{"compound": "monoclinic HfO2", "space_group": "P21/c", "system": "Ru dopant on a Hf site, charge +2, spin 1, about C1 symmetry, nucleus: O with 1 Ru at 1.91 Å and 2 Hf at 2.19 Å, 1.91 Å from the atom with the most spin", "method": "hybrid DFT (HSE06)", "p-orbital spin population in the atom's PAW sphere [electrons]": 0.170}
{"compound": "α-quartz SiO2", "space_group": "P3221", "system": "B on Si's site, charge 0, spin 1/2, about C1 symmetry, nucleus: O with 2 Si at 1.60 to 1.62 Å, 2.59 Å from the atom with the most spin", "method": "hybrid DFT (HSE06)", "p-orbital spin population in the atom's PAW sphere [electrons]": 0.040}